Simulation summary

According to PET-MAD-S 1.6 (machine-learned potential), GeIn₂Te₄ [I-4] has an atomic volume of 37.6 Å^3/atom.

According to r²SCAN, HfSn2TiS8 [C2/m] (+1.2% biaxial strain in the (001) plane) has an atomic volume of 23.1 Å^3/atom.